Calculated properties

[r2SCAN] θ-Al2O3 (space group No. 12), (V_O–Hf_Al) defect complex, minimum-energy configuration at every charge state (remark: not checked against measurements): transition level above valence band (0/-1) = 4.88 eV, pressure coefficient of the transition level's height above the valence band (0/-1) = 11 meV/GPa, pressure coefficient of the transition level's depth below the conduction band (0/-1) = 34 meV/GPa
[HISS] MgO, V_O, total magnetization (μB): 0 for q = +2, 1 for q = +1 (remark: this method missed its lab check): transition level above valence band (+2/+1) = 3.21 eV, transition level below conduction band (+2/+1) = 4.60 eV
[HISS] ferroelectric orthorhombic HfO2, C_O, O site in a shell of 3 Hf, mean radius 2.10 Å, charge states 0 and -1 with net moments of 0 μB and 1 μB respectively, the -1 state being metastable (remark: this method missed its lab check): transition level above valence band (0/-1) = 3.64 eV, transition level below conduction band (0/-1) = 3.33 eV
[G0W0@r2SCAN + r2SCAN relaxation energies] normal spinel MgAl2O4, P_i (remark: a lower state may be missing; the guest may have taken a host atom's site; an unsure finite-size correction; the host's gap may be too narrow; not converged with the cell's size; not checked against measurements): transition level above valence band (+5/+3) = 3.46 eV
[HISS] alpha-quartz SiO2 (space group P3221), interstitial B, net spin 1 μB at charge 0 and 0 μB at charge -1, in a metastable form at charge 0 (remark: one charge is never the lowest (negative U); this method missed its lab check): transition level above valence band (0/-1) = 5.02 eV, transition level below conduction band (0/-1) = 3.96 eV
[r2SCAN with HSE06 band edges] HfSiO4 (space group No. 141), Pd_i (remark: a lower state may be missing; less sure for a partly filled d or f shell; an unsure finite-size correction; the host's gap may be too narrow): transition level above valence band (+4/+3) = 0.59 eV, transition level below conduction band (+4/+3) = 6.66 eV, transition level above valence band (+3/+2) = 1.32 eV, transition level below conduction band (+3/+2) = 5.92 eV
[r2SCAN] GaN, (H_i–Fe_Ga) defect complex, net magnetization 5 μB (q = +1), 4 μB (q = 0), metastable geometry for q = 0 (remark: this method missed its lab check): transition level above valence band (+1/0) = 1.19 eV, transition level below conduction band (+1/0) = 1.17 eV
[HISS] AlN, (V_Al–Ga_Al) defect complex, total magnetization (μB): 3 for q = 0, 2 for q = -1 (remark: this method missed its lab check): transition level above valence band (0/-1) = 2.42 eV, transition level below conduction band (0/-1) = 4.20 eV